Computed values

| compound | system | theory | remark | ¹³⁹La A-tensor principal component (smallest in magnitude) [MHz] | intermediate-magnitude principal value of the HFC tensor A(¹³⁹La) [MHz] | eigenvalue of the ¹³⁹La hyperfine interaction tensor with the largest absolute value [MHz] |
|---|---|---|---|---|---|---|
| hexagonal La2O3 | scandium substituting for lanthanum (ScLa), charge -1, spin 1/2, about Cs symmetry, nucleus: La with 7 O at 2.34 to 2.84 Å, with the most spin | HSE06 hybrid DFT | hardly checked against measurements for such a metal; the cell is far too small for this state; the orbital term is left out, and may be large; the isotropic part lacks core polarization | 3.65 | 6.82 | 19.4 |